Simulation summary

C (carbon) in Fd-3m, No. 227, vanadium at a substitutional site, charge 0, spin 1/2, about D2d symmetry, nucleus: C with 4 C at 1.54 to 1.56 Å, 2.97 Å from the atom with the most spin, mean of 4 alike by HSE06 => smallest-magnitude principal value of the ¹³C hyperfine tensor 0.19 MHz, ¹³C hyperfine tensor eigenvalue with the second-largest absolute value -1.86 MHz, ¹³C hyperfine tensor eigenvalue with the largest absolute value -2.01 MHz, core-polarization contribution to the ¹³C isotropic hyperfine coupling constant 0.18 MHz
c-boron nitride, (C_N + Vac_N) complex, charge -1, spin 1/2, about Cs symmetry, nucleus: C with 4 B at 1.56 to 1.59 Å, part of the defect, 3.86 Å from the atom with the most spin by HSE06 => smallest-magnitude principal value of the ¹³C hyperfine tensor -2.00 MHz, ¹³C hyperfine tensor eigenvalue with the second-largest absolute value -3.88 MHz, ¹³C hyperfine tensor eigenvalue with the largest absolute value -4.08 MHz, core-polarization contribution to the ¹³C isotropic hyperfine coupling constant -0.02 MHz
monoclinic hafnium dioxide, (C_O + Zr_Hf) complex, charge +3, spin 1/2, on the O site with 3 Hf at a mean 2.08 Å, about C1 symmetry, nucleus: C with 2 O at 1.38 to 1.40 Å, 2 Hf at 2.31 to 2.45 Å and 1 Zr at 2.63 Å, part of the defect and with the most spin by HSE06 => smallest-magnitude principal value of the ¹³C hyperfine tensor 34.6 MHz, ¹³C hyperfine tensor eigenvalue with the second-largest absolute value 36.7 MHz, ¹³C hyperfine tensor eigenvalue with the largest absolute value 215 MHz, core-polarization contribution to the ¹³C isotropic hyperfine coupling constant -66.3 MHz
4H-carborundum in P63mc, No. 186, (B_C + Si_C) complex, 4H polytype, charge 0, spin 1/2, on the quasi-cubic site of C and the quasi-cubic site of C, about C1 symmetry, nucleus: C with 4 Si at 1.88 to 1.90 Å, 6.15 Å from the atom with the most spin by HSE06 => smallest-magnitude principal value of the ¹³C hyperfine tensor 9.93 MHz, ¹³C hyperfine tensor eigenvalue with the second-largest absolute value 10.0 MHz, ¹³C hyperfine tensor eigenvalue with the largest absolute value 22.2 MHz, core-polarization contribution to the ¹³C isotropic hyperfine coupling constant -4.23 MHz